Simulation summary

formula & symmetry & system & method & remark & theoretical VBM–CBM gap [eV] \\
\hline
CdSiN₂ & R3m & under an applied pressure of 8 GPa & PBE+D3 & - & 0.0 \\
Li2LaIn & Fm-3m & on the lattice of Li2MgIn & r2SCAN meta-GGA & - & 0.0 \\
W₂SeTe₃ & P3m1 & [11̄00] axis strained uniaxially by -1.5% & HSE06@PBE & - & 1.1 \\
W₂SSe₂Te & P3m1 & P3m1 atomic arrangement with 22% mixed pairs & HSEsol & doubtful: a label or description may not fit the structure that was computed & 0.9 \\